Simulation summary

When trigonal Ni1 Pd1 Ru1 Si6 (space group P3m1) is calculated with revPBE, the D(E) averaged from about 0.2 eV below to about 0.2 eV above E$_F$ is 0.244 states/eV per atom.